We ran r2SCAN+rVV10 on ML CuInP$_{2}$S$_{6}$ (CuInP$_{2}$S$_{6}$ prototype) (at -4% biaxial strain, relaxed from a polar start, dipole pointing up) (remark: this method missed its lab check) and found that its height of the mobile cation above the layer's middle is 1.334 Å.
We ran r2SCAN+rVV10 on a CuInP2S6-type monolayer of CuInP2Se6 (relaxed from a polar start, dipole pointing up) (remark: this method missed its lab check; another form is lower than the polar one) and found that its height of the mobile cation above the layer's middle is 1.304 Å.